DFT results

## IrAlO₄ (I4₁md), P = 10 GPa
HSE results
density of states within about 0.4 eV of the Fermi energy: 0.153 states/eV per atom

## La₂Pt₄InPb₃ (P4̄m2)
r²SCAN results
remark: doubtful
spectral reflectance at 589 nm: 56.02 %
extinction coefficient κ (λ = 589 nm): 3.047

## ordered Y₂Hf₁.₅Zr₁.₅O₉ (Cm), P = 7.5 GPa
BEEF-vdW results
remark: doubtful
me*: 0.98 m_e

## Sc₂MnGeO₆ (R3)
r²SCAN results
D_calc: 4.701 g/cm³
⟨dNN⟩: 1.964 angstrom
lattice parameter a: 5.231 angstrom
cell parameter along the c axis: 14.02 angstrom
average nearest-neighbor distance at the 6-coordinate Ge site: 1.926 angstrom